vaterite-type erbium orthoborate [C2/c] was studied in r2SCAN meta-GGA, where its vibrational free energy (50 K) equals 95 meV/atom, its vibrational free energy (100 K) equals 94 meV/atom, its vibrational free energy (200 K) equals 87 meV/atom, its vibrational free energy (298 K) equals 74 meV/atom, its vibrational free energy (600 K) equals 6 meV/atom and its vibrational free energy (1000 K) equals -136 meV/atom.
Cs(NH3)NH2 [Pnma] was studied in r2SCAN meta-GGA, where its vibrational free energy (50 K) equals 207 meV/atom, its vibrational free energy (100 K) equals 204 meV/atom, its vibrational free energy (200 K) equals 193 meV/atom, its vibrational free energy (298 K) equals 176 meV/atom, its vibrational free energy (600 K) equals 100 meV/atom and its vibrational free energy (1000 K) equals -41 meV/atom.
La3AgGeTe7 [P6_3] was studied in r2SCAN+rVV10, where its vibrational free energy (50 K) equals 18 meV/atom, its vibrational free energy (100 K) equals 11 meV/atom, its vibrational free energy (200 K) equals -19 meV/atom, its vibrational free energy (298 K) equals -60 meV/atom, its vibrational free energy (600 K) equals -231 meV/atom and its vibrational free energy (1000 K) equals -518 meV/atom.
YGe3 [Cmcm] was studied in r2SCAN meta-GGA, where its vibrational free energy (50 K) equals 26 meV/atom, its vibrational free energy (100 K) equals 22 meV/atom, its vibrational free energy (200 K) equals 0.0 meV/atom, its vibrational free energy (298 K) equals -32 meV/atom, its vibrational free energy (600 K) equals -176 meV/atom and its vibrational free energy (1000 K) equals -427 meV/atom.
Within r2SCAN meta-GGA, rhodium(III) oxide(II) is found to have a vibrational free energy (50 K) of 77 meV/atom, a vibrational free energy (100 K) of 76 meV/atom, a vibrational free energy (200 K) of 71 meV/atom, a vibrational free energy (298 K) of 59 meV/atom, a vibrational free energy (600 K) of -11 meV/atom and a vibrational free energy (1000 K) of -159 meV/atom.
Within r2SCAN meta-GGA, monoclinic lanthanum oxyorthosilicate is found to have a vibrational free energy (50 K) of 69 meV/atom, a vibrational free energy (100 K) of 67 meV/atom, a vibrational free energy (200 K) of 57 meV/atom, a vibrational free energy (298 K) of 39 meV/atom, a vibrational free energy (600 K) of -52 meV/atom and a vibrational free energy (1000 K) of -226 meV/atom.
AgScP2O7 [C2] was studied in r2SCAN meta-GGA, where its vibrational free energy (50 K) equals 88 meV/atom, its vibrational free energy (100 K) equals 86 meV/atom, its vibrational free energy (200 K) equals 77 meV/atom, its vibrational free energy (298 K) equals 61 meV/atom, its vibrational free energy (600 K) equals -19 meV/atom and its vibrational free energy (1000 K) equals -177 meV/atom.
Within r2SCAN meta-GGA, CdVO3Cl [Pnma] is found to have a vibrational free energy (50 K) of 60 meV/atom, a vibrational free energy (100 K) of 57 meV/atom, a vibrational free energy (200 K) of 44 meV/atom, a vibrational free energy (298 K) of 22 meV/atom, a vibrational free energy (600 K) of -83 meV/atom and a vibrational free energy (1000 K) of -277 meV/atom.
Within r2SCAN meta-GGA, ordered Ba0.5Ca0.5SeO4 [R-3] is found to have a vibrational free energy (50 K) of 68 meV/atom, a vibrational free energy (100 K) of 66 meV/atom, a vibrational free energy (200 K) of 53 meV/atom, a vibrational free energy (298 K) of 32 meV/atom, a vibrational free energy (600 K) of -66 meV/atom and a vibrational free energy (1000 K) of -251 meV/atom.
Within r2SCAN+rVV10, CsAgO [I4/mmm] is found to have a vibrational free energy (50 K) of 32 meV/atom, a vibrational free energy (100 K) of 25 meV/atom, a vibrational free energy (200 K) of -1 meV/atom, a vibrational free energy (298 K) of -38 meV/atom, a vibrational free energy (600 K) of -191 meV/atom and a vibrational free energy (1000 K) of -453 meV/atom.
Within r2SCAN+rVV10, Cs3InS3 [C2/m] is found to have a vibrational free energy (50 K) of 21 meV/atom, a vibrational free energy (100 K) of 12 meV/atom, a vibrational free energy (200 K) of -18 meV/atom, a vibrational free energy (298 K) of -60 meV/atom, a vibrational free energy (600 K) of -232 meV/atom and a vibrational free energy (1000 K) of -520 meV/atom.
Within r2SCAN meta-GGA, CuMg2AlSe4 [I-42m] is found to have a vibrational free energy (50 K) of 34 meV/atom, a vibrational free energy (100 K) of 30 meV/atom, a vibrational free energy (200 K) of 11 meV/atom, a vibrational free energy (298 K) of -18 meV/atom, a vibrational free energy (600 K) of -150 meV/atom and a vibrational free energy (1000 K) of -385 meV/atom.
Within r2SCAN meta-GGA, α-silver metavanadate is found to have a vibrational free energy (50 K) of 62 meV/atom, a vibrational free energy (100 K) of 58 meV/atom, a vibrational free energy (200 K) of 42 meV/atom, a vibrational free energy (298 K) of 18 meV/atom, a vibrational free energy (600 K) of -91 meV/atom and a vibrational free energy (1000 K) of -292 meV/atom.
Within r2SCAN meta-GGA, β-lithium metatitanate [C2/c] is found to have a vibrational free energy (50 K) of 72 meV/atom, a vibrational free energy (100 K) of 71 meV/atom, a vibrational free energy (200 K) of 65 meV/atom, a vibrational free energy (298 K) of 53 meV/atom, a vibrational free energy (600 K) of -21 meV/atom and a vibrational free energy (1000 K) of -173 meV/atom.
Within r2SCAN+rVV10, InGeAsS [P3m1] is found to have a vibrational free energy (50 K) of 32 meV/atom, a vibrational free energy (100 K) of 27 meV/atom, a vibrational free energy (200 K) of 7 meV/atom, a vibrational free energy (298 K) of -24 meV/atom, a vibrational free energy (600 K) of -162 meV/atom and a vibrational free energy (1000 K) of -404 meV/atom.
Within r2SCAN+rVV10, HgCdS2 [Pna21] is found to have a vibrational free energy (50 K) of 28 meV/atom, a vibrational free energy (100 K) of 20 meV/atom, a vibrational free energy (200 K) of -6 meV/atom, a vibrational free energy (298 K) of -43 meV/atom, a vibrational free energy (600 K) of -199 meV/atom and a vibrational free energy (1000 K) of -465 meV/atom.
gamma-lithium thiophosphate was studied in r2SCAN meta-GGA, where its vibrational free energy (50 K) equals 54 meV/atom, its vibrational free energy (100 K) equals 51 meV/atom, its vibrational free energy (200 K) equals 40 meV/atom, its vibrational free energy (298 K) equals 20 meV/atom, its vibrational free energy (600 K) equals -81 meV/atom and its vibrational free energy (1000 K) equals -271 meV/atom.
indium monotelluride [P-6m2] was studied in r2SCAN+rVV10, where its vibrational free energy (50 K) equals 18 meV/atom, its vibrational free energy (100 K) equals 9 meV/atom, its vibrational free energy (200 K) equals -22 meV/atom, its vibrational free energy (298 K) equals -65 meV/atom, its vibrational free energy (600 K) equals -241 meV/atom and its vibrational free energy (1000 K) equals -534 meV/atom.
Sr2CaAl2P4 [C2/m] was studied in r2SCAN meta-GGA, where its vibrational free energy (50 K) equals 40 meV/atom, its vibrational free energy (100 K) equals 37 meV/atom, its vibrational free energy (200 K) equals 22 meV/atom, its vibrational free energy (298 K) equals -3 meV/atom, its vibrational free energy (600 K) equals -120 meV/atom and its vibrational free energy (1000 K) equals -335 meV/atom.
Within r2SCAN meta-GGA, BaY2Si3O10 [P2_1/m] is found to have a vibrational free energy (50 K) of 82 meV/atom, a vibrational free energy (100 K) of 80 meV/atom, a vibrational free energy (200 K) of 72 meV/atom, a vibrational free energy (298 K) of 56 meV/atom, a vibrational free energy (600 K) of -24 meV/atom and a vibrational free energy (1000 K) of -182 meV/atom.
Co(VO)2(PO4)2 [P2_1/c] was studied in r2SCAN+U, where its vibrational free energy (50 K) equals 90 meV/atom, its vibrational free energy (100 K) equals 89 meV/atom, its vibrational free energy (200 K) equals 82 meV/atom, its vibrational free energy (298 K) equals 70 meV/atom, its vibrational free energy (600 K) equals -1 meV/atom and its vibrational free energy (1000 K) equals -146 meV/atom.
Within r2SCAN+U, Pb2CrF7 [P21/c] is found to have a vibrational free energy (50 K) of 43 meV/atom, a vibrational free energy (100 K) of 39 meV/atom, a vibrational free energy (200 K) of 21 meV/atom, a vibrational free energy (298 K) of -6 meV/atom, a vibrational free energy (600 K) of -129 meV/atom and a vibrational free energy (1000 K) of -349 meV/atom.
Within r2SCAN meta-GGA, Ba2PN3 [P-1] is found to have a vibrational free energy (50 K) of 67 meV/atom, a vibrational free energy (100 K) of 64 meV/atom, a vibrational free energy (200 K) of 50 meV/atom, a vibrational free energy (298 K) of 28 meV/atom, a vibrational free energy (600 K) of -73 meV/atom and a vibrational free energy (1000 K) of -262 meV/atom.
Within r2SCAN meta-GGA, Cu2SnSeS2 [Cmc21] is found to have a vibrational free energy (50 K) of 31 meV/atom, a vibrational free energy (100 K) of 26 meV/atom, a vibrational free energy (200 K) of 5 meV/atom, a vibrational free energy (298 K) of -27 meV/atom, a vibrational free energy (600 K) of -167 meV/atom and a vibrational free energy (1000 K) of -412 meV/atom.